Within PBEsol, the polar Pca2₁ phase of ZrO2 with 3.12 cat.% V and N on 1.56% of anion sites (fully relaxed (zero stress), one Zr31VO63N SQS realization, single ferroelectric domain, Voigt axes 1 ∥ long lattice vector and 3 ∥ P counted from fluorite) (remark: not checked against measurements) is found to have a piezoelectric modulus d31 of -4.0 pm/V, a piezoelectric modulus d32 of -3.5 pm/V, a piezoelectric modulus d15 of -4.7 pm/V and a piezoelectric modulus d24 of 9.7 pm/V.